Within VASP (PBEsol with hybrid band edges), 10^20 cm⁻³ Ga-doped Si after growth at 900 °C in 10^−2.5 bar of hydrogen followed by an anneal at 400 °C is found to have a common logarithm of the number of holes per cubic centimeter of 20.00, a decimal logarithm of the solubility in atoms per cubic centimetre of 19.47 and a thermodynamic supersaturation of 0.253 eV.
Within VASP (PBEsol with hybrid band edges), 4H-SiC, doped with 10^18.8 cm⁻³ Al, grown at 2100 °C with anion share 1 and 10^−1 bar of hydrogen (remark: hydrogen from H2 or its compound with the anion, whichever gives it the lower chemical potential) is found to have a common logarithm of the number of holes per cubic centimeter of 16.47, an acceptor energy level of 0.354 eV, a decimal logarithm of the solubility in atoms per cubic centimetre of 20.24 and a thermodynamic supersaturation of -1.15 eV.
SnSe with Na impurities at 10^19.25 cm⁻³, grown at 550 °C under conditions corresponding to 1 on a scale from anion-poor (0) to anion-rich (1) was studied in VASP (PBEsol with hybrid band edges), where its common logarithm of the number of holes per cubic centimeter equals 19.44, its acceptor energy level equals 0.00163 eV, its log10 of the compensating charge density in e/cm³ equals 14.75 and its thermodynamic supersaturation equals -0.303 eV.
a crystal of SnS with lithium doping of 10^15.8 per cm³, thermally annealed at 275 °C following 400 °C growth at anion share 1 under hydrogen at 10^−2.5 bar was studied in VASP (PBEsol with hybrid band edges) (remark: hydrogen from H2 or its compound with the anion, whichever gives it the lower chemical potential), where its common logarithm of the number of holes per cubic centimeter equals 18.87, its decimal logarithm of the solubility in atoms per cubic centimetre equals 19.73 and its thermodynamic supersaturation equals -0.657 eV.
Within VASP (PBEsol with hybrid band edges), GaP, doped with 10^17.7 cm⁻³ Be, grown at 900 °C with anion share 0.45 and 10^−2 bar of hydrogen, annealed at 500 °C is found to have a common logarithm of the number of holes per cubic centimeter of 17.64, an acceptor energy level of 0.0392 eV and a thermodynamic supersaturation of -0.794 eV.
10^20.45 cm⁻³ Ga-doped Ge after growth at 700 °C in 10^−4 bar of hydrogen followed by an anneal at 600 °C was studied in HSE (25% exact exchange in Si, 33% in Ge) defect energies in mass action, where its common logarithm of the number of holes per cubic centimeter equals 20.45.
Within VASP (PBEsol with hybrid band edges), CdTe–ZnTe alloy (50% ZnTe) doped with P to 10^16.8 cm⁻³, grown at 1000 °C, anion share 0.15 and a hydrogen partial pressure of 10^0 bar, with a post-growth anneal at 400 °C is found to have a common logarithm of the number of holes per cubic centimeter of 17.05, a log10 of the compensating charge density in e/cm³ of 15.8 and a thermodynamic supersaturation of -1.07 eV.
ZnTe with Li impurities at 10^15 cm⁻³, grown at 930 °C under conditions corresponding to 1 on a scale from anion-poor (0) to anion-rich (1) was studied in HSE (33% exact exchange) defect energies in mass action, where its common logarithm of the number of holes per cubic centimeter equals 18.01 and its log10 of the compensating charge density in e/cm³ equals 14.02.
the 4H polytype of SiC containing 10^17.8 Al dopant atoms/cm³ after 2200 °C growth in a 10^−1 bar hydrogen ambient with anion share 1 followed by annealing at 1200 °C was studied in VASP (PBEsol with hybrid band edges) (remark: hydrogen from H2 or its compound with the anion, whichever gives it the lower chemical potential), where its common logarithm of the number of holes per cubic centimeter equals 15.71, its log10 of the compensating charge density in e/cm³ equals 15.05 and its thermodynamic supersaturation equals -1.85 eV.
SnS-based alloy (SnSe fraction: 10%, dopant: Na, doping level: 10^17.8/cm³, growth temp.: 400 °C, anion share: 0.85) was studied in our DFT code (r2SCAN), where its common logarithm of the number of holes per cubic centimeter equals 19.67 and its thermodynamic supersaturation equals -0.483 eV.
a crystal of GaAs with zinc doping of 10^15.15 per cm³, thermally annealed at 475 °C following 875 °C growth at anion share 0.3 under hydrogen at 10^−1 bar was studied in VASP (PBEsol), where its common logarithm of the number of holes per cubic centimeter equals 16.62, its log10 of the compensating charge density in e/cm³ equals 12.73, its decimal logarithm of the solubility in atoms per cubic centimetre equals 20.52 and its thermodynamic supersaturation equals -1.69 eV.
Within our DFT code (r2SCAN), MoS$_{2}$ with Ta impurities at 10^20.5 cm⁻³, grown at 1100 °C under conditions corresponding to 0.9 on a scale from anion-poor (0) to anion-rich (1) is found to have a common logarithm of the number of holes per cubic centimeter of 20.50, a decimal logarithm of the solubility in atoms per cubic centimetre of 20.84 and a thermodynamic supersaturation of -0.252 eV.
WS2, doped with 10^20.7 cm⁻³ Nb, grown at 900 °C with anion share 0.75 was studied in VASP (PBEsol with hybrid band edges), where its common logarithm of the number of holes per cubic centimeter equals 20.70 and its thermodynamic supersaturation equals 0.264 eV.
GaSe:Zn,Te ([Zn] = 10^18.05 cm⁻³, [Te] = 10^20.7 cm⁻³) grown at 900 °C with anion share 0.8 was studied in HSE06 defect energies in mass action, where its common logarithm of the number of holes per cubic centimeter equals 16.24 and its thermodynamic supersaturation equals -0.0326 eV.
GaAs with 10% GaP, doped with 10^16.2 cm⁻³ Zn, grown at 800 °C with anion share 0.5 was studied in VASP (PBEsol with hybrid band edges), where its common logarithm of the number of holes per cubic centimeter equals 16.19, its log10 of the compensating charge density in e/cm³ equals 13.71, its decimal logarithm of the solubility in atoms per cubic centimetre equals 19.92 and its thermodynamic supersaturation equals -1.41 eV.
Within VASP (PBEsol), WSe$_{2}$ with Nb impurities at 10^20.7 cm⁻³, grown at 1100 °C under conditions corresponding to 0.45 on a scale from anion-poor (0) to anion-rich (1) is found to have a common logarithm of the number of holes per cubic centimeter of 20.70, an acceptor energy level of 0.0789 eV, a decimal logarithm of the solubility in atoms per cubic centimetre of 21.23 and a thermodynamic supersaturation of -0.383 eV.
Within VASP (PBEsol), WS$_{2}$–MoS$_{2}$ alloy (20% MoS$_{2}$) doped with Ta to 10^16.8 cm⁻³, grown at 800 °C, anion share 1 and a hydrogen partial pressure of 10^−4 bar, with a post-growth anneal at 675 °C (remark: hydrogen from H2 or its compound with the anion, whichever gives it the lower chemical potential) is found to have a common logarithm of the number of holes per cubic centimeter of 16.65, an acceptor energy level of 0.107 eV and a thermodynamic supersaturation of -1.25 eV.
GaAs with Be impurities at 10^18.45 cm⁻³, grown at 830 °C under conditions corresponding to 0.33 on a scale from anion-poor (0) to anion-rich (1) was studied in our DFT code (r2SCAN), where its common logarithm of the number of holes per cubic centimeter equals 18.45 and its thermodynamic supersaturation equals -0.883 eV.
Within VASP (PBEsol with hybrid band edges), GaAs–GaSb alloy (9% GaSb) doped with Zn to 10^18.05 cm⁻³, grown at 675 °C, anion share 0.83 and a hydrogen partial pressure of 10^−1 bar, with a post-growth anneal at 400 °C is found to have a common logarithm of the number of holes per cubic centimeter of 17.99, a decimal logarithm of the solubility in atoms per cubic centimetre of 19.96 and a thermodynamic supersaturation of -0.745 eV.
Within VASP (PBEsol), GaSb–AlSb alloy (40% AlSb) doped with Mg to 10^19.3 cm⁻³, grown at 400 °C, anion share 0.45 and a hydrogen partial pressure of 10^−3 bar, with a post-growth anneal at 350 °C is found to have a common logarithm of the number of holes per cubic centimeter of 19.30, an acceptor energy level of 0.0175 eV, a log10 of the compensating charge density in e/cm³ of 14.23 and a thermodynamic supersaturation of 0.0596 eV.
Within our DFT code (r2SCAN), MgTe with 40% ZnTe, doped with 10^20.6 cm⁻³ Li and 10^20.5 cm⁻³ Al, grown at 1000 °C with anion share 1 is found to have a common logarithm of the number of holes per cubic centimeter of 19.66, a decimal logarithm of the solubility in atoms per cubic centimetre of 21.07 and a thermodynamic supersaturation of -0.125 eV.
GaAs-based alloy (GaP fraction: 10%, dopant: Zn, doping level: 10^17.9/cm³, growth temp.: 850 °C, anion share: 0.7) was studied in our DFT code (r2SCAN), where its common logarithm of the number of holes per cubic centimeter equals 17.83 and its thermodynamic supersaturation equals -1.21 eV.
GaAs–GaSb alloy (50% GaSb) doped with Zn to 10^18.17 cm⁻³, grown at 430 °C, anion share 0.6 and a hydrogen partial pressure of 10^−1 bar, with a post-growth anneal at 400 °C was studied in VASP (PBEsol with hybrid band edges), where its common logarithm of the number of holes per cubic centimeter equals 18.17, its acceptor energy level equals 0.0165 eV, its log10 of the compensating charge density in e/cm³ equals 12.17 and its thermodynamic supersaturation equals -0.440 eV.
Within VASP (PBEsol with hybrid band edges), SnO, doped with 10^17.5 cm⁻³ K, grown at 400 °C with anion share 1 is found to have a common logarithm of the number of holes per cubic centimeter of 17.48 and a thermodynamic supersaturation of 0.0459 eV.
Be/O co-doped cubic BN grown at 1300 °C and anion share 0.9, with Be and O concentrations of 10^17.9 and 10^16.95 cm⁻³ respectively was studied in our DFT code (r2SCAN), where its common logarithm of the number of holes per cubic centimeter equals 17.24, its decimal logarithm of the solubility in atoms per cubic centimetre equals 18.89 and its thermodynamic supersaturation equals -0.0223 eV.
a crystal of BAs with silicon doping of 10^16.7 per cm³, thermally annealed at 600 °C following 825 °C growth at anion share 0 under hydrogen at 10^0 bar was studied in our DFT code (r2SCAN), where its common logarithm of the number of holes per cubic centimeter equals 16.67 and its thermodynamic supersaturation equals -0.705 eV.
Within our DFT code (r2SCAN), Ge co-doped with Ga (10^19.5 cm⁻³) and Sn (10^20 cm⁻³) and grown at 900 °C is found to have a common logarithm of the number of holes per cubic centimeter of 19.50, a decimal logarithm of the solubility in atoms per cubic centimetre of 20.94 and a thermodynamic supersaturation of -0.376 eV.
Within our DFT code (r2SCAN), InAs-based alloy (GaAs fraction: 47%, dopant: Be, doping level: 10^18.55/cm³, growth temp.: 750 °C, anion share: 0.7) is found to have a common logarithm of the number of holes per cubic centimeter of 18.55, an acceptor energy level of 0.0173 eV and a thermodynamic supersaturation of -0.522 eV.
ZnTe-based alloy (CdTe fraction: 10%, dopant: Li, doping level: 10^19.3/cm³, growth temp.: 1000 °C, anion share: 0.2) was studied in VASP (PBEsol), where its common logarithm of the number of holes per cubic centimeter equals 19.19, its acceptor energy level equals 0.0452 eV, its decimal logarithm of the solubility in atoms per cubic centimetre equals 21.12 and its thermodynamic supersaturation equals -0.386 eV.
Within HSE (25% exact exchange in Si, 33% in Ge) defect energies with mass action, germanium–silicon with 40% silicon content, grown at 900 °C and doped with gallium to 10^18.6 atoms/cm³ is found to have a common logarithm of the number of holes per cubic centimeter of 18.47 and a thermodynamic supersaturation of -0.806 eV.
Within VASP (PBEsol with hybrid band edges), CuI:Zn,Ag ([Zn] = 10^20.7 cm⁻³, [Ag] = 10^19.5 cm⁻³) grown at 300 °C with anion share 0.2 is found to have a common logarithm of the number of holes per cubic centimeter of 17.51, an acceptor energy level of 0.150 eV and a log10 of the compensating charge density in e/cm³ of 19.08.
Within VASP (PBEsol), BP with Be impurities at 10^18 cm⁻³, grown at 1100 °C under conditions corresponding to 1 on a scale from anion-poor (0) to anion-rich (1) is found to have a common logarithm of the number of holes per cubic centimeter of 17.83, an acceptor energy level of 0.0710 eV, a log10 of the compensating charge density in e/cm³ of 15.31 and a thermodynamic supersaturation of -0.234 eV.